First-principles data

clean GaN(10-10) slab, Si atom (in ClH2Si; bonded to 2 H and Cl, and to N of the surface) of reacted SiH2Cl2 (split into ClH2Si (on Ga and N) and Cl (on Ga)), adsorbed at an areal density of 1.01/nm²; HSE06 ΔSCF on r2SCAN+rVV10 geometries (remark: not checked against measurements; other products may be lower); chemical shift of the silicon 2p3/2 binding energy relative to Si with 2 H and 2 Cl neighbours in SiH2Cl2 vapour: -2.05 eV